In2TeS4 in I4/m, no. 87 by r²SCAN -> calculated band gap 1.86 eV
La3Pt2NiIn3 in P31m, no. 157, neutral point defect In(i), 27-atom cell by r²SCAN (remark: doubtful: the average over energy may be far from the value at the Fermi level itself, and can even change the other way) -> N(E) within ~0.4 eV of EF 0.545 states/eV per atom